Formula  Space group  System  Method  Result
Zn4Hg2S3Se3  P3m1  uniaxial [0001] strain of -2%  DFT-PBEsol  lowest Γ-point phonon frequency excluding acoustic modes (imaginary reported as negative) 20.08 1/cm
L12 ZrAl3  Pm-3m  -  SevenNet-0 (machine-learned potential)  lowest Γ-point phonon frequency excluding acoustic modes (imaginary reported as negative) 172.1 1/cm
HfPdCuSn2  I-4m2  -  hybrid DFT (HSE06)  lowest Γ-point phonon frequency excluding acoustic modes (imaginary reported as negative) 56.68 1/cm
Ga2In4N3As3  Pmm2  -  DFT (r2SCAN)  lowest Γ-point phonon frequency excluding acoustic modes (imaginary reported as negative) 44.12 1/cm
In2Tl3Cl2Br3  Cm  (001)-plane biaxial strain: -1.2%  DFT (r2SCAN)  lowest Γ-point phonon frequency excluding acoustic modes (imaginary reported as negative) 24.96 1/cm
Sn4Rh4CaSr  Cmmm  uniaxial [001] strain of -1.5%  DFT-PBEsol  lowest Γ-point phonon frequency excluding acoustic modes (imaginary reported as negative) 47.61 1/cm
Zn2AgZr3  P4/mmm  -  DFT-PBEsol  lowest Γ-point phonon frequency excluding acoustic modes (imaginary reported as negative) 78.91 1/cm
Cu2Na  Fd-3m  -  HISS  lowest Γ-point phonon frequency excluding acoustic modes (imaginary reported as negative) 114.2 1/cm
rock-salt InTe  -  uniaxial [111] strain of -3%  DFT-PBEsol  lowest Γ-point phonon frequency excluding acoustic modes (imaginary reported as negative) 90.77 1/cm
GaTi3C  Cmcm  uniaxial [001] strain of -1.6%  DFT (r2SCAN)  lowest Γ-point phonon frequency excluding acoustic modes (imaginary reported as negative) 140.2 1/cm
Sb3AlNAs3  Cm  -  SOGGA  lowest Γ-point phonon frequency excluding acoustic modes (imaginary reported as negative) 23.18 1/cm
ZnSrBaTeO6  F-43m  -  DFT-PBEsol  lowest Γ-point phonon frequency excluding acoustic modes (imaginary reported as negative) -95.42 1/cm; birefringence (ne − no) 0.000
CoPdNi2In  P3m1  -  PET-OMat-S (machine-learned potential)  lowest Γ-point phonon frequency excluding acoustic modes (imaginary reported as negative) 92.01 1/cm
Pt2Ta2HfS10  C2/m  (100)-plane biaxial strain: +0.75%  rVV10  lowest Γ-point phonon frequency excluding acoustic modes (imaginary reported as negative) 43.65 1/cm
FeV3  Pm-3n  (001)-plane biaxial strain: -1.5%  hybrid DFT (HSE06)  lowest Γ-point phonon frequency excluding acoustic modes (imaginary reported as negative) 177.0 1/cm
Li2O  P-3m1  -  rev-vdW-DF2  lowest Γ-point phonon frequency excluding acoustic modes (imaginary reported as negative) 387.5 1/cm
Al4NiRhRu2  Pmm2  -  MACE-MPA-0 (machine-learned potential)  lowest Γ-point phonon frequency excluding acoustic modes (imaginary reported as negative) 116.3 1/cm
Sr4SbBiO  I4mm  -  DFT (r2SCAN)  lowest Γ-point phonon frequency excluding acoustic modes (imaginary reported as negative) 59.72 1/cm
SrRh2B2N  I4/mmm  at 10 GPa  DFT (r2SCAN)  lowest Γ-point phonon frequency excluding acoustic modes (imaginary reported as negative) 138.3 1/cm
Ta2SiC  Immm  -  DFT-PBEsol  lowest Γ-point phonon frequency excluding acoustic modes (imaginary reported as negative) 122.1 1/cm
Al2Mo3Ti3  Pmm2  -  MACE-MPA-0 (machine-learned potential)  lowest Γ-point phonon frequency excluding acoustic modes (imaginary reported as negative) 129.5 1/cm
Pt2LaMgP2  P-3m1  -  DFT (r2SCAN)  lowest Γ-point phonon frequency excluding acoustic modes (imaginary reported as negative) 56.99 1/cm
Rh2CuGe  Fm-3m  -  PET-OMat-S (machine-learned potential)  lowest Γ-point phonon frequency excluding acoustic modes (imaginary reported as negative) 164.6 1/cm
TaSe2  R-3m  -1.5% uniaxial strain along [11-20]  HSE06+D3(BJ)  lowest Γ-point phonon frequency excluding acoustic modes (imaginary reported as negative) 162.6 1/cm
WC-type ZrTe  -  (10-10)-plane biaxial strain: +0.8%  DFT-PBEsol  lowest Γ-point phonon frequency excluding acoustic modes (imaginary reported as negative) 203.8 1/cm
Ir4PdAuZn6  I4/mmm  -1% uniaxial strain along [001]  DFT (r2SCAN)  lowest Γ-point phonon frequency excluding acoustic modes (imaginary reported as negative) 68.72 1/cm
In5IrZr  P4/mmm  -  DFT-PBEsol  lowest Γ-point phonon frequency excluding acoustic modes (imaginary reported as negative) 76.02 1/cm; phonon contribution to the basal-plane electrical resistivity at 300 K 23.05 μΩ·cm; c-axis resistivity due to electron-phonon scattering at 300 K 46.52 μΩ·cm; electron-phonon coupling constant λ 0.611; electronic mean free path at T = 300 K 5.731 nm
CoB  Cmcm  +2.25% shear strain between [010] and [100]  hybrid DFT (HSE06)  lowest Γ-point phonon frequency excluding acoustic modes (imaginary reported as negative) 162.3 1/cm
wolframite-type ScTaO4  P2/c  -0.75% biaxial strain in the (010) plane  hybrid DFT (HSE06)  lowest Γ-point phonon frequency excluding acoustic modes (imaginary reported as negative) 119.1 1/cm
MgCN2  Pnma  P = 3 GPa  DFT-PBEsol  lowest Γ-point phonon frequency excluding acoustic modes (imaginary reported as negative) 110.1 1/cm; directionally averaged lattice thermal conductivity κL at 300 K 16.73 W/(m K); Tr(κL)/3 at 300 K with zero isotopic mass variance 17.26 W/(m K)
NbZr2Si2  P4/mbm  -  DFT-PBEsol  lowest Γ-point phonon frequency excluding acoustic modes (imaginary reported as negative) 128.5 1/cm; phonon contribution to the basal-plane electrical resistivity at 300 K 13.49 μΩ·cm; c-axis resistivity due to electron-phonon scattering at 300 K 13.45 μΩ·cm; electron-phonon coupling constant λ 0.166; electronic mean free path at T = 300 K 14.43 nm
tetragonal IrV  -  -  DFT (LDA)  lowest Γ-point phonon frequency excluding acoustic modes (imaginary reported as negative) 181.2 1/cm